At the r²SCAN+D3(BJ) level, ordered KNa0.5Li0.5S0.5Se0.5 (space group Pmm2, no. 25) (ε_biax = +1% in the (100) plane) shows a static dielectric constant ε0 of 9.5.

According to HISS, V2NiSi (space group P4/mmm, no. 123) has a theoretical E_gap of 0.00 eV.

At the DFT-r2SCAN level, CsAcSeS (space group P2/m, no. 10) shows a heat of formation of -2.14 eV atom⁻¹.

According to DFT-r2SCAN, In3P2As (space group Pmm2, no. 25) has a cell parameter a of 4.225 Å, a b-axis lattice constant of 12.68 Å, a cell length c of 5.966 Å, a theoretical density of 5.002 g/cc and an average nearest-neighbor distance of 2.573 Å.